Calculated properties

With vdW-DF-C09, we obtain for Ta2GaGe (space group P63/mmc) a mean density of states in a window of roughly ±0.2 eV centred on EF of 0.558 states/eV per atom.
Calculations on AlB2N2P (space group P3m1) with PBEsol yield a volume per atom of 9 Å3/atom.